{"formula": "rhombohedral Pb2PF", "sg": "#166", "xc": "r2SCAN meta-GGA", "DOS within ~0.4 eV of E_F [states/eV per atom]": 0.041}